| formula | case | method | average Hf–O(hydroxide) bond length [Å] | mean bond length ⟨Hf–Ow⟩ [Å] | mean number of solute–H···OH₂ hydrogen bonds to the outer waters | mean H-bond count with outer waters (solute as acceptor) |
|---|---|---|---|---|---|---|
| [Hf(OH)2(H2O)6]²⁺(aq) | spin singlet, dodecahedral coordination | B3LYP-D4/C-PCM with 12 explicit outer waters | 2.063 | 2.304 | 9 | 2.5 |